Crystal	System	Theory	Remark	Result
cleavage of the Ga–O bond by HF in water for the Ga(OH)F(H2O)-OGa(OH)2(H2O) cluster model of Ga2O3	3 extra explicit H2O, [etchant] = 1 M, incoming ligand coordinates to the metal first	ωB97M-V/C-PCM//B3LYP-D4	this method missed its lab check; the metal has fewer neighbors than in many solids, so may react far more easily than its film; the metal may hold too few waters; ωB97M-V's barriers on metals are below measured ones; forms with a further bridge, which can be much lower, were left out	overall free-energy barrier ΔG‡ (25 °C, largest climb from the reactants or any earlier minimum) 41.6 kJ mol⁻¹; decadic logarithm of the Eyring–Polanyi rate per bond in s⁻¹ at 25 °C with etchant at 1 mol dm⁻³ 5.5
the aqueous oxidation of the Ge-Si bond of Ge(SiH3)(OH)2-SiH3 (a cluster model of SiGe) by ClO⁻	3 further explicit waters, etchant at 1 mol/L, an alternative to the lowest path found, one-step oxidation	LC-ωPBE-D3(BJ)/SMD//B3LYP-D4	this method missed its lab check; ωB97M-V's barriers for Ge and SiGe are far above those from measured etch rates	overall free-energy barrier ΔG‡ (25 °C, largest climb from the reactants or any earlier minimum) 69.2 kJ mol⁻¹
aqueous cleavage of the Si-H bond of Si(OSiH3)3-H (a cluster model of silicon's native oxide) by F⁻ with NH4⁺	microsolvated by 3 additional H2O, c(preassociated etchant) = 1 mol/L, associative path	ωB97M-V/C-PCM//B3LYP-D4	this method missed its lab check; B3LYP-D4 and ωB97M-V disagree, so the saddle may be misplaced	overall free-energy barrier ΔG‡ (25 °C, largest climb from the reactants or any earlier minimum) 79.5 kJ mol⁻¹; log10 k (Eyring, per bond, k in s⁻¹, 25 °C, 1 M preassociated etchant) -1.1
aqueous cleavage of the B-O bond of B(OH)2-OPO(OH)2 (a cluster model of borophosphosilicate glass) by acid hydrolysis with H3O⁺	explicit solvation by 3 further H2O, 1 mol dm⁻³ etchant, by an associative mechanism	ωB97M-V/C-PCM//B3LYP-D4	this method missed its lab check; probably too high, as the hydronium must stay beside the bond	overall free-energy barrier ΔG‡ (25 °C, largest climb from the reactants or any earlier minimum) 53.9 kJ mol⁻¹; decadic logarithm of the Eyring–Polanyi rate per bond in s⁻¹ at 25 °C with etchant at 1 mol dm⁻³ 3.4
cleavage of the Nb–O bond by HF in water for the NbO(OH)2-ONbO(OH)2 cluster model of Nb2O5	3 extra explicit H2O, [etchant] = 1 M, incoming ligand coordinates to the metal first	ωB97M-V/SMD//B3LYP-D4	this method missed its lab check; a lower path may exist; the metal has fewer neighbors than in many solids, so may react far more easily than its film; the metal may hold too few waters; ωB97M-V's barriers on metals are below measured ones; forms with a further bridge, which can be much lower, were left out	maximum Gibbs energy rise from the reactants or any on- or off-path minimum to a later transition state at 25 °C 74.5 kJ mol⁻¹; decadic logarithm of the Eyring–Polanyi rate per bond in s⁻¹ at 25 °C with etchant at 1 mol dm⁻³ -0.3
the aqueous oxidation of the Si-Si bond of Si(OH)3-SiH3 (a cluster model of silicon) by HO2⁻	3 further explicit waters, etchant at 1 mol/L, multistep oxidation	ωB97M-V/SMD//B3LYP-D4	this method missed its lab check	overall free-energy barrier ΔG‡ (25 °C, largest climb from the reactants or any earlier minimum) 30.9 kJ mol⁻¹; decadic logarithm of the Eyring–Polanyi rate per bond in s⁻¹ at 25 °C with etchant at 1 mol dm⁻³ 7.4; dilute-limit log k at 25 °C (k = second-order Eyring rate constant per bond in M⁻¹ s⁻¹) 9.1
aqueous-phase scission of the Si-O linkage by HF2⁻ in the Si(CH3)(OH)2-OSiH3 cluster representing an organosilicate low-κ dielectric	explicit solvation by 3 further H2O, 1 mol dm⁻³ etchant, by an associative mechanism	r²SCAN-D4/SMD//B3LYP-D4	this method missed its lab check	overall free-energy barrier ΔG‡ (25 °C, largest climb from the reactants or any earlier minimum) 48.7 kJ mol⁻¹; decadic logarithm of the Eyring–Polanyi rate per bond in s⁻¹ at 25 °C with etchant at 1 mol dm⁻³ 4.3
splitting of the silicon model compound SiH(OH)2-SiH3 at the Si-Si bond by HF in water	3 extra explicit H2O, [etchant] = 1 M, associative alternative to the lowest pathway found	ωB97M-V/SMD//B3LYP-D4	this method missed its lab check	overall free-energy barrier ΔG‡ (25 °C, largest climb from the reactants or any earlier minimum) 77.5 kJ mol⁻¹
Ti–N bond cleavage in Ti(OH)3-NHTi(OH)3 (a cluster model of an oxidized titanium nitride surface) by NH3 in aqueous solution	3 extra explicit H2O, [etchant] = 1 M, incoming ligand coordinates to the metal first	r²SCAN-D4/SMD//B3LYP-D4	this method missed its lab check; the metal has fewer neighbors than in many solids, so may react far more easily than its film; the metal may hold too few waters; ωB97M-V's barriers on metals are below measured ones; forms with a further bridge, which can be much lower, were left out	overall free-energy barrier ΔG‡ (25 °C, largest climb from the reactants or any earlier minimum) 45.5 kJ mol⁻¹; decadic logarithm of the Eyring–Polanyi rate per bond in s⁻¹ at 25 °C with etchant at 1 mol dm⁻³ 4.8
aqueous cleavage of the Si-Si bond of Si(SiH3)(PH2)(OH)-SiH3 (a cluster model of silicon with phosphorus) by HF	explicit solvation by 3 further H2O, 1 mol dm⁻³ etchant, by an associative mechanism	r²SCAN-D4/SMD//B3LYP-D4	this method missed its lab check	overall free-energy barrier ΔG‡ (25 °C, largest climb from the reactants or any earlier minimum) 93.5 kJ mol⁻¹; decadic logarithm of the Eyring–Polanyi rate per bond in s⁻¹ at 25 °C with etchant at 1 mol dm⁻³ -3.6
the aqueous cleavage of the B-O bond of B(OH)2-OB(OH)2 (a cluster model of B2O3) by HF2⁻	3 further explicit waters, etchant at 1 mol/L, associative path	ωB97M-V/SMD//B3LYP-D4	this method missed its lab check	overall free-energy barrier ΔG‡ (25 °C, largest climb from the reactants or any earlier minimum) 47.2 kJ mol⁻¹; decadic logarithm of the Eyring–Polanyi rate per bond in s⁻¹ at 25 °C with etchant at 1 mol dm⁻³ 4.5; dilute-limit log k at 25 °C (k = second-order Eyring rate constant per bond in M⁻¹ s⁻¹) 4.5
aqueous reaction of OH⁻ and N(CH3)4⁺ with Si(NH2)3-N(SiH3)2 (a model cluster for Si3N4) that breaks the Si–N bond	microsolvated by 3 additional H2O, c(preassociated etchant) = 1 mol/L, associative path	ωB97M-V/C-PCM//B3LYP-D4	this method missed its lab check; ωB97M-V's Si-N barriers are far below those from measured etch rates	overall free-energy barrier ΔG‡ (25 °C, largest climb from the reactants or any earlier minimum) 56.1 kJ mol⁻¹; log10 k (Eyring, per bond, k in s⁻¹, 25 °C, 1 M preassociated etchant) 3.0
the aqueous cleavage of the Si-O bond of Si(NHSiH3)2(OH)-OSiH3 (a cluster model of silicon oxynitride) by H3PO4	3 further explicit waters, etchant at 1 mol/L, an alternative to the lowest path found, associative path	ωB97M-V/SMD//B3LYP-D4	this method missed its lab check	overall free-energy barrier ΔG‡ (25 °C, largest climb from the reactants or any earlier minimum) 65.2 kJ mol⁻¹
the aqueous cleavage of the Ge-O bond of Ge(OH)3-OSi(OH)3 (a cluster model of SiGe's oxide) by HCl	3 further explicit waters, etchant at 1 mol/L, its parts already together, an alternative to the lowest path found, associative path	r²SCAN-D4/SMD//B3LYP-D4	this method missed its lab check	overall free-energy barrier ΔG‡ (25 °C, largest climb from the reactants or any earlier minimum) 25.3 kJ mol⁻¹
scission of the Si-N bond of Si(OH)3-NHSiH3 (a Si3N4 model cluster) by HF2⁻ in aqueous solution	3 extra explicit H2O, [etchant] = 1 M, associative alternative to the lowest pathway found	PBE0-D3(BJ)/SMD//B3LYP-D4	this method missed its lab check; ωB97M-V's Si-N barriers are far below those from measured etch rates	overall free-energy barrier ΔG‡ (25 °C, largest climb from the reactants or any earlier minimum) 65.8 kJ mol⁻¹
Si–O bond-breaking step in the wet etching of SiO2 (modeled by the SiF3-OSi(OH)3 cluster) by aqueous HO2⁻ with retention of the etchant's O–O bond	explicit solvation by 3 further H2O, 1 mol dm⁻³ etchant, by an associative mechanism	r²SCAN-D4/SMD//B3LYP-D4	this method missed its lab check	maximum Gibbs energy rise from the reactants or any on- or off-path minimum to a later transition state at 25 °C 50.1 kJ mol⁻¹; decadic logarithm of the Eyring–Polanyi rate per bond in s⁻¹ at 25 °C with etchant at 1 mol dm⁻³ 4.0